We ran GGA-PBE on LiAg (space group Pm-3m) (on the lattice of MgAg) and found that its density of states within about 0.2 eV of the Fermi level is 0.296 states/eV per atom, its mean Fermi velocity is 10.08 10⁵ m/s, its Drude plasma energy (mean over directions) is 6.742 eV and its resistivity times mean free path, ρλ (mean over directions) is 11.64 10⁻¹⁶ Ω m².
When SbTe (space group Fm$\bar{3}$m, No. 225) is calculated with LAK (remark: doubtful), the density of states within about 0.2 eV of the Fermi level is 0.678 states/eV per atom and the mean Fermi velocity is 13.04 10⁵ m/s.
When PdPtNi$_6$ (space group Pmm2, No. 25) is calculated with revPBE, the density of states within about 0.2 eV of the Fermi level is 1.803 states/eV per atom, the spin polarisation near the Fermi level is -79.64 % and the largest spin moment on one atom is 0.753 μB.
We ran r2SCAN+SOC on TiTa$_2$Nb$_2$N$_5$ (space group C2/m, No. 12) and found that its density of states within about 0.2 eV of the Fermi level is 0.337 states/eV per atom.
When BiNbSe$_4$ (space group P$\bar{6}$m2, No. 187) is calculated with r2SCAN+rVV10, the density of states within about 0.2 eV of the Fermi level is 0.807 states/eV per atom.
We ran PW91 on PdNi3SiGe3 (space group Pm) (+1.2% uniaxial strain along [100]) and found that its density of states within about 0.2 eV of the Fermi level is 0.308 states/eV per atom.
We ran GGA-PBE on ordered Hf$_{0.25}$Zr$_{0.25}$Ti$_{0.5}$N (space group Cm, No. 8) (uniaxially strained by +1.5% along [010]) and found that its density of states within about 0.2 eV of the Fermi level is 0.398 states/eV per atom.
When rutile WO$_2$ (space group P4$_2$/mnm, No. 136) is calculated with revPBE, the density of states within about 0.2 eV of the Fermi level is 0.299 states/eV per atom.
We ran GGA-PBEsol on MoCuCo$_2$ (space group P4/mmm, No. 123) (cell parameters taken from TaCuCo$_2$) and found that its density of states within about 0.2 eV of the Fermi level is 1.181 states/eV per atom, its mean Fermi velocity is 2.452 10⁵ m/s and its largest spin moment on one atom is 0.000 μB.
When Nb$_2$CSi (space group Pmmn, No. 59) (at 12 gigapascals) is calculated with GGA-PBEsol, the density of states within about 0.2 eV of the Fermi level is 0.576 states/eV per atom.
We ran WC on BiRuTi$_2$O$_6$ (space group R3, No. 146) (at 5 gigapascals) and found that its density of states within about 0.2 eV of the Fermi level is 0.312 states/eV per atom.
When PtPdAu$_6$ (space group P4/mmm, No. 123) (+1.2% (001) biaxial strain) is calculated with GGA-PBE, the density of states within about 0.2 eV of the Fermi level is 0.421 states/eV per atom and the mean in-plane stress, positive in tension is 0.511 GPa.